compound & method & result \\
\hline
single Ru_Rh defect on a site 4.5 Å under the stepped (211) surface of Rh & rev-vdW-DF2 & Ru height above the topmost atoms of the clean surface -4.54 Å; distance of Ru from the ideal lattice position 0.01 Å; nearest-neighbor Ru–Rh distance 2.66 Å; AIM atomic charge q_Ru 0.21 e; largest atomic displacement in the host lattice 0.02 Å \\
substitutional Ru atom in the top layer of Mo(111) & rev-vdW-DF2 & Ru height above the topmost atoms of the clean surface -0.05 Å; distance of Ru from the ideal lattice position 0.05 Å; nearest-neighbor Ru–Mo distance 2.42 Å; AIM atomic charge q_Ru -0.65 e; largest atomic displacement in the host lattice 0.02 Å \\